DFT results

compound, symmetry, case, method, result
intermetallic TiNbMo2, P4/mmm, "substitutional Fe on the Mo site, on 1 of 16 sublattice sites", r2SCAN, lattice constant a 4.492 Å; lattice constant c 3.175 Å; mean distance from the doped site to its 8 nearest neighbours 2.704 Å; change in volume per atom -1.016 %
Li3NbO4 (trilithium niobate), I-43m, "substitutional Cd on the Li site, on 1 of 12 sublattice sites", HSE06, lattice constant a 8.525 Å; mean distance from the doped site to its 6 nearest neighbours 2.259 Å; change in volume per atom 4.931 %
ScSbSe2Te, Cm, -, r2SCAN+D3(BJ), lattice constant a 19.79 Å; lattice constant b 3.998 Å; lattice constant c 7.005 Å; density 5.455 g/cm³; mean distance to the nearest neighbour 2.756 Å; β of the conventional cell 96.30 °
Cd3Hg4STe6, Cm, -, r2SCAN, lattice constant a 15.17 Å; lattice constant b 4.586 Å; lattice constant c 13.67 Å; β of the conventional cell 95.53 °
MgV2Se4 (magnesium vanadium selenide), C2/m, -, PBEsol, lattice constant a 13.83 Å; lattice constant b 3.383 Å; lattice constant c 6.006 Å; density 5.662 g/cm³; mean distance to the nearest neighbour 2.508 Å; β of the conventional cell 112.7 °
Sc5Al3, I4/mmm, -, r2SCAN, lattice constant a 4.336 Å; lattice constant c 17.54 Å; density 3.079 g/cm³; mean distance to the nearest neighbour 2.989 Å; shortest distance between two atoms 2.963 Å
ordered LaGa0.5Al2.5, Amm2, "substitutional Si on the Ga site, on 1 of 4 sublattice sites", r2SCAN, lattice constant a 4.558 Å; lattice constant b 6.671 Å; lattice constant c 11.64 Å; mean distance from the doped site to its 6 nearest neighbours 2.713 Å; change in volume per atom -0.596 %
Sc7Ga3N2, Cmmm, -, r2SCAN, lattice constant a 4.383 Å; lattice constant b 21.99 Å; lattice constant c 4.284 Å